Computed values

Hg2MnZnS2Se2 in P1, +1.5% biaxial strain in the (001) plane by r2SCAN+rVV10 => net moment 0.00 μB/atom